Computed values

hexagonal Ti4SiC2As [P-6m2, No. 187], neutral native silicon interstitial (Si_i), 32-atom cell
functional: r2SCAN meta-GGA
displacement d_max of the most displaced host atom: 0.829 Å

hexagonal gadolinium trihydride [P-3c1, No. 165], neutral interstitial lithium atom (Li_i), 24-atom cell
functional: DFT (PBEsol)
displacement d_max of the most displaced host atom: 0.573 Å